DFT results

We ran ωB97M-V/SMD//B3LYP-D4 on the second intermediate in the aqueous cleavage of the Ge-Si bond of GeHF2-SiH3 (a cluster model of SiGe) by F⁻ (3 further explicit waters, etchant at 1 mol/L, associative path; at this point: adduct) and found that its Ge-Si Wiberg bond order (bond to the leaving group) is 0.90, its intrinsic atomic orbital charge on the central Ge is 1.15 e, its intrinsic atomic orbital charge on the leaving Si is 0.36 e and its Ge-O Wiberg bond order (new bond) is 0.24.